First-principles data

At the DD-PBE0 on HSE06 geometries level, As on N's site next to Mn on Ga's site in wurtzite GaN [P63mc] (charge 0, spin 2, about C3v symmetry, nucleus: Ga with 3 N at 1.93 to 1.94 Å and 1 As at 2.30 Å, 3.86 Å from the atom with the most spin, mean of 3 alike) shows a quadrupole coupling eQVzz/h of ⁶⁹Ga of 8.46 MHz and a net spin on the atom (in its Voronoi cell) of 0.003 electrons.